DFT results

Task: estimate the r²SCAN result for the Ru-Cu-Al compound Ru2CuAl (space group Pmn21, no. 31) (biaxial ε∥ = +4.5%, (001) plane).
Answer: density of states within about 0.2 eV of the Fermi energy 0.864 states/eV per atom

Q: What does Stillinger-Weber (force field) give for Cd2Zn2S3Se (space group P3m1, no. 156) (remark: without LO-TO splitting)?
A: The highest phonon wavenumber at q = 0 (without LO–TO splitting) is 445 cm-1.

Q: What does LDA give for ordered Ba0.75Ca0.25Br2 (space group Pm-3m, no. 221)?
A: The CBM effective mass is 0.44 mₑ.

Task: estimate the EAM (force field) result for CoPd3 (space group Pm-3m).
Answer: B0 204 GPa

Task: estimate the HSE06@PBE result for ordered Sn0.5Si0.5O2 (space group C2, no. 5) (+2.4% equibiaxial strain in (010), other strain components zero).
Answer: calculated bandgap energy 4.0 eV

Q: What does HSE give for a sheet of GeBi2Te4?
A: The calculated smallest valence-to-conduction band gap at the same k-point is 1.565 eV.

Task: estimate the GGA-PBE result for CuInO2 (space group R3m).
Answer: formation enthalpy -0.9 eV atom⁻¹

Task: estimate the GGA-PBE result for the yttrium iron boride YFe2B2 (space group I4/mmm, no. 139).
Answer: density of states within about 0.2 eV of the Fermi energy 0.730 states/eV per atom, degree of spin polarisation around EF -44.98 % and largest single-site spin moment (m_max) 0.713 μ_B